Computed values

## MnLuOTe2 (C2/m), on the lattice of LaMnOTe2
PBEsol results
net magnetic moment μ: 0.81 Bohr magnetons per atom

## Zr5S4 (I4/m)
HSE06 results
calculated energy band gap: 0.00 eV

## NiK4P2 (R-3m)
PET-OMat-S (machine-learned potential) results
remark: not the ground state
Hill-averaged shear modulus GH: 8.18 GPa
Young's modulus (Voigt–Reuss–Hill average): 21.30 GPa
c11: 31.85 GPa
c12: 13.59 GPa
c13: 8.10 GPa
c33: 38.58 GPa

## Cu7Si2 (P-3m1)
PBEsol results
average DOS within approximately ±0.2 eV of the Fermi level: 0.240 states/eV per atom

## VZrHfTe6 (Cm), spins ferromagnetic
r2SCAN results
net magnetic moment μ: 0.19 Bohr magnetons per atom

## Zr2FeIn3 (P63/mmc)
HSE06 results
remark: not the ground state; doubtful
E_f: -0.19 eV per atom

## Sn3Sr8GeP8 (P1)
PBEsol results
cell volume per atom: 26.6 Å³/atom

## PtCo (Pnma)
MACE-MPA-0 (machine-learned potential) results
lowest zone-center optical phonon frequency (negative if imaginary): 82.40 cm-1

## CdZnSr4Ge4O2S12 (P-4)
MACE-MPA-0 (machine-learned potential) results
bulk modulus: 40 GPa

## Pt3CdMgSi (R3m)
PBEsol results
E_f: -0.67 eV per atom

## Hf2Si (I4/mcm), -3% uniaxial strain along [100]
OFR2 results
average DOS within approximately ±0.2 eV of the Fermi level: 0.407 states/eV per atom
total energy per atom referenced to zero strain: 12.50 meV atom⁻¹
uniaxial stress (tension positive): -7.169 GPa

## CoGe2 (I4/mmm)
WC results
average DOS within approximately ±0.2 eV of the Fermi level: 0.622 states/eV per atom
average band velocity magnitude at EF: 4.682 10⁵ m/s
relative energy E_rel (reference: I4/mcm structure): 326.6 meV atom⁻¹